Computed values

r²SCAN predicts that an O atom (bonded to 2 In and 1 Zn; 3.36 Å from the defect) at an O vacancy (charge +2; the missing O was bonded to 2 In and 1 Ga; nearest metals Ga at 2.4 Å, In at 2.5 Å, In at 2.5 Å, Ga at 3.0 Å and Zn at 3.1 Å) in amorphous InGaZnO4 (remark: such values missed their lab check; a learned potential made the glass) has a ¹⁷O C_Q of 6.03 MHz and a η (EFG) of 0.46.
HSE06 on r2SCAN geometries predicts that an O atom (bonded to 4 In at 2.19 to 2.30 Å) in a-InGaZnO (In:Ga:Zn = 10:1:1) (no defects, quench #3) (remark: such values missed their lab check; a learned potential made the glass) has a ¹⁷O C_Q of 2.69 MHz.